Simulation summary

PBEsol gives the (110) surface of MgScPtAu in F-43m (6.9 Å film) a calculated band gap of 0.00 eV. r²SCAN+D3(BJ) predicts that CuNb2Se6 in C2/m has a lattice parameter a of 12.60 angstrom, a cell length b of 3.386 angstrom, a cell parameter along the c axis of 10.49 angstrom, a density of 6.087 g/cm³, a ⟨dNN⟩ of 2.486 angstrom and a β (conventional cell) of 118.1 deg. PET-OMat-S+D3(BJ) (machine-learned potential) gives Rb3NaAu2Sb2 in Pm an average volume per atom of 33.5 Å³ per atom. HISS gives the (110) surface plane of YRhGe in Pnma (film 9.1 angstroms in thickness) (remark: doubtful: it includes the strain energy of another functional's geometry) an E_surf of 1.86 J m⁻². PBEsol+SOC gives Sn substituting for Ni in L10 NiFe in P4/mmm (6.25% Sn) a mean density of states in a window of roughly ±0.4 eV centred on EF of 0.840 states/eV per atom, a total magnetic moment per cell of 49.12 μB, a largest local magnetic moment (spin contribution) of 2.529 μB and a magnitude of the largest atomic orbital magnetic moment of 0.056 μB. HSE06 predicts that the (110) surface plane of B2 ScPt in Pm-3m (film 13.8 angstroms in thickness) (remark: doubtful: it includes the strain energy of another functional's geometry) has an E_surf of 1.32 J m⁻². HSE06 gives MgLaNiAl in Cmc2_1 a mean density of states in a window of roughly ±0.2 eV centred on EF of 0.301 states/eV per atom. HSE06 gives the (110) surface plane of Zr3Pd2In in P4/mmm (film 6.6 angstroms in thickness) (remark: doubtful: it includes the strain energy of another functional's geometry) an E_surf of 1.38 J m⁻². PBEsol gives a neutral P antisite on the Ga site (site 4 of 6) in InGa6P3As4 in R3m (supercell of 42 atoms) (remark: doubtful: it relaxed to a cell whose proportions differ from the given one's by over 8%) a calculated occupied-unoccupied gap of 0.000 eV. r2SCAN predicts that NbPd7 in Fmmm has a density of 11.50 g/cm³, a ⟨dNN⟩ of 2.744 angstrom and a mean separation ⟨d⟩ between niobium and its 12 closest neighbors of 2.750 angstrom. BEEF-vdW gives a substitutional Zn impurity at the In site (16-fold site) in Cu7In6 in R-3m (1 out of 24) (remark: doubtful: it includes the strain energy of another functional's geometry) a ΔE_sub of -0.16 eV. HSE06 gives the (100) surface plane of HgSe in Pmn2_1 (film 7.9 angstroms in thickness) (remark: doubtful: a label or description may not fit the structure that was computed) a calculated smallest valence-to-conduction band gap at the same k-point of 1.139 eV. Experimentally, bulk HgSe (F-43m) has a band gap of 0.0 eV (zero-gap material). PBEsol predicts that a neutral Al antisite on the Ga site (site 5 of 6) in Ga6AlBAs8 in Pm (supercell of 64 atoms) has a calculated largest energy gap near the Fermi level of 0.304 eV and a calculated occupied-unoccupied gap of 0.304 eV. PBEsol predicts that a neutral C vacancy (site 4 of 4) in Zr6NbC7 in R-3m (supercell of 42 atoms) has a mean density of states in a window of roughly ±0.4 eV centred on EF of 0.238 states/eV per atom. r²SCAN+SOC gives the (110) surface plane of ScAg4 in I4/m (film 4.6 angstroms in thickness) (remark: doubtful: it includes the strain energy of another functional's geometry) an E_surf of 1.22 J m⁻². PBEsol predicts that ScMnFe4 in F-43m has a mean density of states in a window of roughly ±0.4 eV centred on EF of 1.051 states/eV per atom, a spin polarisation near the Fermi level of 29.89 % and a largest local magnetic moment (spin contribution) of 3.222 μB.